First-principles data

With PET-OMat-S (machine-learned potential), we obtain for BiO8SbV2 (#3) (biaxially strained by +1.5% in the (100) plane) an elastic strain energy of 0.846 meV per atom and an average in-plane stress (σxx + σyy)/2 (tensile > 0) of 0.482 GPa.